1. perovskite SrTiO3 with 2 Nd for Sr and 2 Al for Ti in 8 formula units, one quasi-random cell, stress-free, space group Amm2, pseudocubic axes a ≤ b ≤ c: DFT (LDA) (remark: not checked against measurements; functionals disagree on whether it's polar; omits the quantum motion that keeps real SrTiO3 non-polar; includes local shifts around the defects) mean polar displacement of Ti along a 0.000 Å, mean polar displacement of Ti along b 0.001 Å, mean polar displacement of Ti along c 0.001 Å
2. 8-formula-unit SrTiO3 perovskite supercell with 4 Ba substituted for Sr, one quasi-random cell, (111) film at -2% biaxial strain, space group Cc, pseudocubic axes a ≤ b ≤ c: DFT (PBEsol) (remark: not checked against measurements; functionals disagree on whether it's polar; for one orientation of the dopants; omits the quantum motion that keeps real SrTiO3 non-polar; includes local shifts around the defects) mean polar displacement of Ti along a 0.055 Å, mean polar displacement of Ti along b 0.055 Å, mean polar displacement of Ti along c 0.057 Å
3. rutile cell of 16 TiO2 formula units in which 1 La and 1 V occupy Ti sites, lowest arrangement found, stress-free, space group P1, the ideal rutile cell's axes a ≤ b: r²SCAN+rVV10 (remark: not checked against measurements; the rutile cell is partly reconstructed; the rutile cell can't hold a distortion that may lower it; undoped rutile TiO2 comes out much too soft; includes local shifts around the defects) mean polar displacement of Ti along a 0.033 Å, mean polar displacement of Ti along b 0.020 Å, mean polar displacement of Ti along c 0.027 Å
4. anatase TiO2 co-doped with 1 Nd substituting for Ti and 1 interstitial H per 16 formula units, lowest arrangement found, stress-free, space group Pm, the ideal anatase cell's axes a ≤ b: DFT (LDA) (remark: not checked against measurements; includes local shifts around the defects) mean polar displacement of Ti along a 0.008 Å, mean polar displacement of Ti along b 0.000 Å, mean polar displacement of Ti along c 0.022 Å, ionic polarization from formal charges 5.3 μC/cm²